First-principles data

When monoclinic HfTaNbC3 [#12] (partner: Cu(111), face: (1 0 -1)) is calculated with a learned potential, on a structure that it relaxed and DFT didn't, the Wad on Cu(111) (MLIP energies and geometry, not DFT-relaxed) is 2.44 J/m^2, the MLIP wetting ratio with Cu(111) (MLIP-relaxed structure, no DFT relaxation) is 0.68 and the specific interfacial energy with the (111) face of copper from an ML force field (geometry optimised by the force field rather than DFT) is 1.42 J/m^2.